Calculated properties

palladium platinum phosphide (PdPtP₄) (P2/m) | r2SCAN+rVV10 | D_calc: 7.36 g/cm³ | signed distance to the hull of all other phases (positive above): 64 meV atom⁻¹ | cohesive energy (E_coh): 4.71 eV atom⁻¹ | density of states at the Fermi level: 0.05 per eV per atom